{"formula": "amorphous InGaZnO4 of low density (4.75 g/cm³)", "case": "O atom (of a hydroxyl; neighbours Zn at 2.00 Å (which has 3 O), Zn at 2.04 Å (5 O); H at 0.968 Å; 0.97 Å from the defect) at interstitial H (charge -1; as a hydroxyl; nearest metals Zn at 2.5 Å, Zn at 2.5 Å, Zn at 3.2 Å, Ga at 3.6 Å and In at 3.6 Å)", "xc": "HSE06 on r2SCAN geometries", "remark": "such values missed their lab check; a learned potential made the glass; metals trap two of the electrons, and in HSE06 such forms are almost never as stable as charge +1", "NQCC C_Q for ¹⁷O [MHz]": -6.97, "η (EFG)": 0.36}